BaMgAu<sub>4</sub>Sn<sub>2</sub> [R-3m] | DFT (r2SCAN) | distance between the nearest magnesium and gold atoms: 2.78 Å | distance between the nearest gold and tin atoms: 2.79 Å | distance between the nearest barium and gold atoms: 3.43 Å
IrV<sub>2</sub>Te<sub>6</sub> [C2/m] | DFT (r2SCAN) | distance between the nearest iridium and tellurium atoms: 2.66 Å | distance between the nearest vanadium and tellurium atoms: 2.69 Å
Pt8Au [Immm] | DFT (r2SCAN) | shortest Pt–Pt distance: 2.77 Å | shortest Au–Au distance: 2.78 Å
La<sub>2</sub>Rh<sub>4</sub>ZnSi<sub>3</sub> [P-4m2] | DFT (r2SCAN) | distance between the nearest rhodium and silicon atoms: 2.43 Å | distance between the nearest rhodium and zinc atoms: 2.50 Å | distance between the nearest lanthanum and rhodium atoms: 3.17 Å